With LDA, we obtain for tetragonal CsRbBa2AsSb (space group P4mm) (remark: doubtful: it includes the strain energy of another functional's geometry) a Cs2Ba2AsSb–Rb2Ba2AsSb mixing energy (P4mm endmembers as reference) of 0.845 meV per atom. Calculations on Cs3RbBa4As2Sb2 (space group I4mm) with PET-OMat-S (machine-learned potential) (remark: doubtful: a reported test of magnetic order or of stability may not show what is said of it) yield a Cs2Ba2AsSb–Rb2Ba2AsSb mixing energy (P4mm endmembers as reference) of -0.497 meV per atom.